Task: estimate the r2SCAN+rVV10 result for the 4-cation-layer free-standing (110) slab of α-PbO2-structured TiO2 (Pbcn) (2 adsorbed H2O per face per 35 Å² surface unit cell, indices based on a 4.5 × 5.5 × 4.9 Å unit cell) (remark: not checked against measurements).
Answer: surface stress along the cell's 4.88 Å edge (positive if tensile) -0.24 N/m, surface stress perpendicular to the cell's 4.88 Å edge (positive if tensile) -0.02 N/m and magnitude of the shear surface stress along the cell's 4.88 Å edge 0.00 N/m